DFT results

Q: What does r2SCAN give for SrPt4Ag (space group F-43m)?
A: The ΔH_f is -0.54 eV per atom.